Simulation summary

| compound | space group | case | theory | remark | O 1s XPS chemical shift vs. the mean of all oxygen sites in the defect-free crystal [eV] |
|---|---|---|---|---|---|
| InGaZnO4 | P2/m | interstitial O next to interstitial O, Ga and Zn ordered in rows, charge -2, on the O site with 2 Ga at 1.89 to 1.90 Å and 2 Zn at 1.99 to 2.34 Å, atom: O with 1 O at 1.50 Å, 1 Ga at 1.91 Å and 2 Zn at 2.08 to 2.23 Å, part of the defect | PBEsol ΔSCF on r2SCAN geometries | such values missed their lab check; less sure, as charge may have moved towards the hole | 0.80 |